DFT results

At the r2SCAN+rVV10 level, substitutional Fe_Ti at the 180° domain boundary on (100) in tetragonal PbTiO3 (with a and b clamped to SrTiO3, charge -1, defect at (0.5, 0.5, 0.5) of the non-polar parent's cell, one defect per 65 Å² of wall) shows a shortest iron bond at the most stable domain-wall position of 1.90 Å, a net atomic charge of Fe from Bader analysis, most stable site at the DW of 1.85 e, a magnetic moment of Fe (at its best place at the wall) of 4.04 μB, a minimum bond length at Fe in the domain where the defect is lowest in energy of 1.85 Å, a QB(Fe), lower-energy domain of 1.84 e and a magnetic moment of Fe (in its preferred domain) of 4.04 μB.